Computed values

Formula & Space group & Case & Theory & E$_{f}$ [eV] \\
\hline
Zr$_{7}$Te & Fm$\bar{3}$m, cubic & neutral point defect Vac$_\text{Te}$, Zr-rich limit, 32-atom supercell & PET-OMat-S (machine-learned potential) & 2.73 \\
CrPt6Sb & P4/mmm & neutral Pt vacancy (next to 8 Pt and 4 Sb), 32-atom cell, from the pure elements & SevenNet-0 (machine-learned potential) & 0.22 \\